{"compound": "MnFe2Cl7", "space_group": "P-1, #2", "system": "transition: Curie", "method": "r2SCAN+rVV10 fit to orders, mean field", "mean-field Curie temperature by the fit to orders [K]": 594}
{"compound": "Eu(PF6)Cl", "space_group": "R3m, #160", "system": "transition: Curie", "method": "r2SCAN+rVV10 fit to orders, mean field", "mean-field Curie temperature by the fit to orders [K]": 9}
{"compound": "cobalt ferrite (CoFe2O4)", "space_group": "Imma, #74", "system": "transition: Curie", "method": "r2SCAN+U fit to orders", "mean-field Curie temperature by the fit to orders [K]": 943}
{"compound": "CrMoO4", "space_group": "Cmmm, #65", "method": "r2SCAN+U fit to orders, mean field", "mean-field Curie temperature by the fit to orders [K]": 273}